Calculated properties

Within GGA-PBEsol, a neutral In vacancy (site 1 of 2) in KScIn2Br6 [R3] (30-atom cell, from the pure elements) is found to have a formation energy of 1.16 eV.
A neutral Se-on-Mo antisite (site 1 of 2) in a sheet of WMo2Se6 (27-atom cell, from the pure elements) was studied in WC (remark: doubtful: it includes the strain energy of another functional's geometry), where its formation energy equals 5.27 eV.
Within GGA-PBEsol, a neutral Pd vacancy (13-fold site) in Pd4Sn [Fdd2] (30-atom cell, Pd-rich) is found to have a formation energy of 1.07 eV.
A neutral Pb-on-Bi antisite (site 2 of 3) in PbBi3Fe3TiO12 [P1] (40-atom cell, from the pure elements) was studied in vdW-DF-C09 (remark: not the ground state; doubtful: it includes the strain energy of another functional's geometry), where its formation energy equals 0.00 eV.
Within GGA-PBEsol, a neutral K-site vacancy (site 2 of 2) in K2YBiS4 [P2/m] (32-atom supercell, elemental reference states) is found to have a formation energy of 3.27 eV.
Neutral antisite N on the S sublattice in Li9NS3 [Pm-3m] (52-atom supercell, elemental reference states) was studied in SevenNet-l3i5 (machine-learned potential), where its formation energy equals 3.92 eV.
Within PET-OMAD-S (machine-learned potential), a neutral Hg-on-Zn antisite in Cd2HgZnS4 [Pmm2] (32-atom cell, from the pure elements) is found to have a formation energy of 1.26 eV.
Within GGA-PBEsol, neutral antisite Co on the Ir sublattice in TaIrCoAl [R3m] (32-atom supercell, elemental reference states) is found to have a formation energy of 0.65 eV.
Within HSE, a neutral Pt-site vacancy (site 2 of 5) in Y3TaPt12 [P4/mmm] (32-atom supercell, elemental reference states) (remark: doubtful: it includes the strain energy of another functional's geometry) is found to have a formation energy of 2.27 eV.
A neutral Ca-on-Ge antisite (3-fold site) in CaZnGe [P31m] (27-atom cell, from the pure elements) was studied in r²SCAN, where its formation energy equals 4.22 eV.
Within r2SCAN+SOC, a neutral C-site vacancy in Zr4InC2Se [P-6m2] (32-atom supercell, elemental reference states) is found to have a formation energy of 3.57 eV.
Neutral antisite Na on the Pb sublattice (site 1 of 2) in ordered K0.5Na0.5PbBr3 [R3] (30-atom supercell, elemental reference states) was studied in r2SCAN+rVV10 (remark: doubtful: it includes the strain energy of another functional's geometry), where its formation energy equals 0.16 eV.